Simulation summary

Compound  Space group  Theory  Result  experimental value
cobalt chloride  #141  r2SCAN+rVV10  density 3.52 g/cm^3; formation energy with respect to competing phases 11 meV/atom; cohesive energy 3.60 eV atom⁻¹  CoCl2 (R-3m): cohesive energy 3.47 eV per atom; CoCl2 (hexagonal, R-3m): density 3.356 g/cm³ (298 K)
Na3CoH6  Fm-3m  GGA-PBE  density 2.21 g/cm^3; cohesive energy 2.40 eV atom⁻¹  -
TaBaO2F3  #4  r2SCAN+rVV10  density 6.57 g/cm^3; formation energy with respect to competing phases 0 meV/atom; cohesive energy 6.41 eV atom⁻¹  -
Mn2F5  #2  r2SCAN+U  density 3.65 g/cm^3; formation energy with respect to competing phases -5 meV/atom  Mn2F5 (phase not stated): density 3.93 g/cm³ (powder, X-ray density from the cell, X-ray diffraction)
Sr2AlOsO6  Cmmm  r²SCAN  density 7.02 g/cm^3; formation energy with respect to competing phases -21 meV/atom; cohesive energy 5.83 eV atom⁻¹  -
TiCrCs2Cl6  #5  r2SCAN+U  density 3.32 g/cm^3; formation energy with respect to competing phases 1 meV/atom  -
NbFeF6  #225  GGA-PBE  density 3.29 g/cm^3; formation energy with respect to competing phases 90 meV/atom; cohesive energy 4.97 eV atom⁻¹; electronic DOS g(EF) 0.65 per eV per atom  -
KTlPb2S3  P-1  r2SCAN+rVV10  density 5.95 g/cm^3; cohesive energy 3.40 eV atom⁻¹  -